First-principles data

| Compound | Space group | System | Method | Remark | Result |
|---|---|---|---|---|---|
| B2 FeRh | - | - | PET-OMat-S (machine-learned potential) | - | bulk modulus 189 GPa |
| Cs4Au2PBi | Amm2 | - | DD-RSH-CAM | - | calculated band gap 1.67 eV |
| Ti4PbSiN2 | P-6m2 | - | r2SCAN | - | calculated band gap 0.00 eV |
| Sn2PbSi5 | Cmm2 | - | r2SCAN | - | energy of formation 0.23 eV per atom |
| Fe2CoGe | P4/mmm | - | HSE03 | doubtful | lowest optical phonon at the zone centre (negative if imaginary) 170.8 cm⁻¹ |
| Ge3Sn3C4 | R3m | - | SevenNet-l3i5 (machine-learned potential) | doubtful: it relaxed to a cell whose proportions differ from the given one's by over 8% | energy of formation 0.93 eV per atom |
| Zr5In2Cd | I4/mmm | - | PBEsol | - | density of states within about 0.2 eV of the Fermi level 0.791 states/eV per atom |
| InAl4BN6 | Cm | - | r2SCAN | - | calculated band gap 2.97 eV |
| Ti2Co3Cu2 | R3m | - | SevenNet-l3i5 (machine-learned potential) | - | bulk modulus 171 GPa |
| NiGe2 | Fm-3m | - | PET-OMat-S (machine-learned potential) | - | volume 15.6 Å³ per atom |
| SrPdAgAsSb | P4/nmm | constrained to the SrPdCuAsSb lattice | r²SCAN+SOC | - | density of states within about 0.2 eV of the Fermi level 0.343 states/eV per atom |
| NbIr | P4/mmm | -2.4% biaxial strain in the (100) plane, other dimensions held | r2SCAN | - | density of states within about 0.2 eV of the Fermi level 0.727 states/eV per atom; mean Fermi velocity 6.713 10⁵ m/s; energy relative to the unstrained cell 41.87 meV/atom; mean in-plane stress, positive in tension -18.28 GPa |
| Sn3SiS4Se4 | P2/m | +1.5% equibiaxial strain in (100), other strain components zero | HSE06+D3 | - | calculated band gap 1.54 eV |
| ZrAu3 | Pmmn | - | vdW-DF2 | - | energy of formation -0.48 eV per atom |
| Cr2Pd3Ir3 | Fmmm | - | PBEsol | - | volume 13.7 Å³ per atom |
| Cu2NiSn | P4/mmm | - | r2SCAN | - | lattice constant a 3.702 Å; lattice constant c 3.923 Å; density 9.406 g/cm³; mean distance to the nearest neighbour 2.617 Å; shortest distance from Ni to its first shell of neighbours 2.617 Å; longest distance from Ni to its first shell of neighbours 2.697 Å |
| MgZn2HgSTe3 | Pm | - | LDA | doubtful: it includes the strain energy of another functional's geometry | energy of formation -0.50 eV per atom |
| BaCa3O4 | Cmmm | pressurized to 6 GPa | rigid-ion Morse (force field) | - | volume 14.4 Å³ per atom |
| Hf2Zr2S5Se3 | Pm | applied [100]–[010] shear of +1.5% | HSE06+D3(BJ) | - | calculated band gap 1.18 eV |
| LiMgLa2Ru2Si4 | C222 | (001) in-plane biaxial strain of -1.5% | r2SCAN | - | longest distance from Mg to its first shell of neighbours 2.531 Å; strain normal to the (001) plane 1.303 % |
| HfZrAsP | P-6m2 | - | PET-MAD-S 1.6 (machine-learned potential) | - | shear modulus (Hill average) 78.17 GPa; Young's modulus (Hill average) 194.7 GPa; elastic constant C11 201.3 GPa; elastic constant C12 76.13 GPa; elastic constant C13 96.96 GPa; elastic constant C33 206.1 GPa |
| Ta2TiWCo8 | P-4m2 | - | LDA | - | net moment 0.18 μB per atom |
| Cs2NaCoC6N6 | Fm-3m | (001) in-plane biaxial strain of +2.4% | PBEsol+DMFT | - | largest lasting moment of a d shell in the paramagnet 0.047 μB; largest instantaneous moment of a d shell 1.255 μB |
| Cu2HgSiS4 | I-42m | - | PET-MAD-S 1.6+D3(BJ) (machine-learned potential) | - | bulk modulus 79 GPa |
| RuNi2Pt2Pd | I4mm | - | HSE06 | doubtful: it includes the strain energy of another functional's geometry | energy of formation -0.08 eV per atom |
| antiperovskite FeCo3N | - | -1.2% axial strain in the [110] direction | LDA | - | density of states within about 0.2 eV of the Fermi level 0.875 states/eV per atom; spin polarisation near the Fermi level -64.79 %; largest spin moment on one atom 2.983 μB |
| Mg4Zn2S3Te3 | P3m1 | - | PBEsol | without LO-TO splitting | top optical phonon 371 cm⁻¹ |
| Ba2FeF6 | I4/mmm | - | r2SCAN | - | density 5.385 g/cm³; mean distance to the nearest neighbour 2.271 Å; lattice constant a 4.215 Å; lattice constant c 15.43 Å; mean distance from the Fe site to its 6 nearest neighbours 2.049 Å |
| Cs2FeBrF6 | I4/mmm | +2.4% axial strain in the [110] direction | MACE-MPA-0 (machine-learned potential) | - | volume 21.1 Å³ per atom |
| Rb2Au6SnSi | R3m | - | PBEsol | - | energy of formation -0.21 eV per atom |
| NaPuCO5 | P63/mmc | (11-20) in-plane biaxial strain of +3.6% | r2SCAN | doubtful | mean electron mass 5.32 electron masses |
| MnPt2Al | Cmmm | +3% biaxial strain in the (010) plane, other dimensions held | PBEsol | not the ground state | net moment 1.07 μB per atom |